Calculations on Au3Sr2BaO6 (C2/m, No. 12) with HSE yield a computed band gap of 0.0 eV.